At the r²SCAN+rVV10 on rescaled rev-vdW-DF2 geometries level, Ni in place of one Si atom in the top plane of the Co/Si-terminated CoSi2(110) surface (Ni relaxes off the site) (remark: the same calculation in rev-vdW-DF2 missed its lab check on pure metals; metastable, as the impurity lies lower away from the site) shows an E_sub (Ni replacing Si, vs. solid Si and FM solid Ni) of 0.64 eV and a segregation energy ΔE_seg referenced to a like site 3.8 Å beneath the surface (negative values favour this site) of -0.57 eV.
At the optB88-vdW//rev-vdW-DF2 level, the reaction Mo(cyclo[C(CH2)CHCHCHCHCH])(PhMe)* → Mo(PhMe)* + cyclo[C(CH2)CHCHCHCHCH]* on Mo(110) precovered with 9.1 O per nm² (surface cell area 1.75 nm²) (remark: the same calculation in rev-vdW-DF2 missed its lab check on clean surfaces' barriers; the saddle has no imaginary mode on a rigid slab; the saddle is mainly another motion than the bond's breaking) shows a transition-state energy relative to the adsorbed reactant of 0.37 eV and a reverse barrier referenced to the products adsorbed separately of 1.24 eV.